Calculated properties

r2SCAN gives the (0001) face of V4Au2C3 in P-3m1 an Ead (intact H2O, r2SCAN) of -0.24 eV.
r2SCAN gives the (100) surface of YSc2Rh in Pnma an Ead (intact H2O, r2SCAN) of -0.87 eV.
r2SCAN gives the (110) face of Ru2ZnSn in P4/mmm an Ead (intact H2O, r2SCAN) of -0.36 eV.
r2SCAN predicts that the (11-21) face of hexagonal Ni2P has an Ead (intact H2O, r2SCAN) of -0.45 eV.
r2SCAN gives the (010) surface of Re3Ge7 in Cmcm an Ead (intact H2O, r2SCAN) of -0.22 eV.
r2SCAN gives the (010) surface of K16Cd8OTe15 in Pmn21 an Ead (intact H2O, r2SCAN) of -0.62 eV.
r2SCAN gives the (100) face of Sc5Se6S2 in P4332 an Ead (intact H2O, r2SCAN) of -1.10 eV.
r2SCAN gives the (10-10) face of AlZr3N2 in P63/mmc an Ead (intact H2O, r2SCAN) of -0.84 eV.
r2SCAN gives the (412) face of Pd13Tl3 in Pmm2 an Ead (intact H2O, r2SCAN) of -0.43 eV.
r2SCAN predicts that the (0001) surface of In5Zr5Nb4N6 in P3m1 has an Ead (intact H2O, r2SCAN) of -0.29 eV.
r2SCAN predicts that the (110) face of MnPt4Ga2 in Ibam has an Ead (intact H2O, r2SCAN) of -0.52 eV.
r2SCAN predicts that the (001) face of MnN in P4 has an Ead (intact H2O, r2SCAN) of -0.47 eV.
r2SCAN gives the (0001) face of Sc6Rh8Pb3 in P-3m1 an Ead (intact H2O, r2SCAN) of -0.19 eV.
r2SCAN gives the (0001) face of Ti16Ge5N12 in R3m an Ead (intact H2O, r2SCAN) of -0.10 eV.
r2SCAN gives the (001) face of Pd7Tl in P4/mmm an Ead (intact H2O, r2SCAN) of -0.43 eV.
r2SCAN predicts that the (100) face of NiPt7 in P-43m has an Ead (intact H2O, r2SCAN) of -0.42 eV.
r2SCAN gives the (001) face of B19 WIr in Pmma an Ead (intact H2O, r2SCAN) of -0.43 eV.
r2SCAN gives the (001) face of W2Re in C2/m an Ead (intact H2O, r2SCAN) of -0.59 eV.
r2SCAN gives the (001) surface of Ti2AgC in Pmmn an Ead (intact H2O, r2SCAN) of -0.43 eV.